Calculated properties

DFT-r2SCAN predicts that tetragonal Ac2Au3Al4Ge (space group P-4m2, no. 115) has a number of electrons in occupied 6d states per Ac atom of 2.3, an actinium 6d band centre (filled states only, Fermi level at zero) of -2.73 eV, a number of electrons in occupied 5f states per Ac atom of 0.4, an actinium 5f band centre (filled states only, Fermi level at zero) of -3.27 eV, a number of electrons in occupied 5d states per Au atom of 9.5 and a gold 5d band centre (filled states only, Fermi level at zero) of -5.39 eV.
r²SCAN+U gives triclinic CuPuF6 (space group P-1, no. 2) a number of electrons in occupied 3d states per Cu atom of 9.1, a copper 3d band centre (filled states only, valence band top at zero) of -2.03 eV, a number of electrons in occupied 6d states per Pu atom of 1.1, a plutonium 6d band centre (filled states only, valence band top at zero) of -4.65 eV, a number of electrons in occupied 5f states per Pu atom of 4.6 and a plutonium 5f band centre (filled states only, valence band top at zero) of -1.94 eV.
DFT-r2SCAN gives monoclinic AgBi3O6 (space group P2/m, no. 10) a number of electrons in occupied 2p states per O atom of 5.0 and an oxygen 2p band centre (filled states only, valence band top at zero) of -2.72 eV.
DFT-r2SCAN gives rhombohedral HfNbCN (space group R3m, no. 160) a number of electrons in occupied 5d states per Hf atom of 2.5, a hafnium 5d band centre (filled states only, Fermi level at zero) of -4.60 eV, a number of electrons in occupied 4d states per Nb atom of 3.6, a niobium 4d band centre (filled states only, Fermi level at zero) of -4.10 eV, a number of electrons in occupied 2p states per C atom of 3.3 and a carbon 2p band centre (filled states only, Fermi level at zero) of -4.33 eV.
DFT-r2SCAN gives tetragonal SrNiRhGe2 (space group I-4m2, no. 119) a number of electrons in occupied 3d states per Ni atom of 8.9, a nickel 3d band centre (filled states only, Fermi level at zero) of -2.23 eV, a number of electrons in occupied 4d states per Rh atom of 8.4, a rhodium 4d band centre (filled states only, Fermi level at zero) of -3.03 eV, a number of electrons in occupied 4s states per Ge atom of 1.5 and a germanium 4s band centre (filled states only, Fermi level at zero) of -9.08 eV.
r²SCAN+rVV10 gives orthorhombic Sr2AlSnTe5 (space group Cmc2_1, no. 36) a number of electrons in occupied 3p states per Al atom of 1.9, a number of electrons in occupied 5s states per Sn atom of 1.7, a tin 5s band centre (filled states only, Fermi level at zero) of -6.46 eV, a number of electrons in occupied 5p states per Sn atom of 2.1, a number of electrons in occupied 5s states per Te atom of 1.8 and a tellurium 5s band centre (filled states only, Fermi level at zero) of -10.93 eV.
DFT-r2SCAN gives TaZn2Ga (space group P4/mmm) a number of electrons in occupied 5d states per Ta atom of 4.8, a tantalum 5d band centre (filled states only, Fermi level at zero) of -2.66 eV, a number of electrons in occupied 3d states per Zn atom of 9.9, a zinc 3d band centre (filled states only, Fermi level at zero) of -7.93 eV, a number of electrons in occupied 4s states per Ga atom of 1.3 and a gallium 4s band centre (filled states only, Fermi level at zero) of -7.67 eV.
DFT-r2SCAN predicts that cubic BaAuGe (space group P2_13, no. 198) has a number of electrons in occupied 5p states per Ba atom of 6.0, a barium 5p band centre (filled states only, Fermi level at zero) of -13.91 eV, a number of electrons in occupied 5d states per Au atom of 9.6, a gold 5d band centre (filled states only, Fermi level at zero) of -4.96 eV, a number of electrons in occupied 4s states per Ge atom of 1.7 and a germanium 4s band centre (filled states only, Fermi level at zero) of -8.42 eV.
DFT-r2SCAN predicts that tetragonal Ti3Ga (space group I4/mmm, no. 139) has a number of electrons in occupied 3d states per Ti atom of 2.9, a titanium 3d band centre (filled states only, Fermi level at zero) of -1.26 eV, a number of electrons in occupied 4s states per Ga atom of 1.2, a gallium 4s band centre (filled states only, Fermi level at zero) of -6.92 eV, a number of electrons in occupied 4p states per Ga atom of 2.7 and a gallium 4p band centre (filled states only, Fermi level at zero) of -2.53 eV.
DFT-r2SCAN predicts that Sc2Ru3Sn5 (space group I-43m) has a number of electrons in occupied 3d states per Sc atom of 1.8, a scandium 3d band centre (filled states only, Fermi level at zero) of -1.77 eV, a number of electrons in occupied 4d states per Ru atom of 7.6, a ruthenium 4d band centre (filled states only, Fermi level at zero) of -2.03 eV, a number of electrons in occupied 5s states per Sn atom of 1.4 and a tin 5s band centre (filled states only, Fermi level at zero) of -7.43 eV.
DFT-r2SCAN gives trigonal SrCa2Sc6O12 (space group P-3, no. 147) a number of electrons in occupied 3d states per Sc atom of 1.2, a scandium 3d band centre (filled states only, valence band top at zero) of -2.25 eV, a number of electrons in occupied 2p states per O atom of 5.1 and an oxygen 2p band centre (filled states only, valence band top at zero) of -1.71 eV.
r²SCAN+rVV10 predicts that monoclinic C9H10N2OS (space group P2_1, no. 4) has a number of electrons in occupied 2p states per C atom of 2.9, a carbon 2p band centre (filled states only, valence band top at zero) of -5.55 eV, a number of electrons in occupied 1s states per H atom of 0.6, a hydrogen 1s band centre (filled states only, valence band top at zero) of -6.39 eV, a number of electrons in occupied 2p states per O atom of 4.8 and an oxygen 2p band centre (filled states only, valence band top at zero) of -4.13 eV.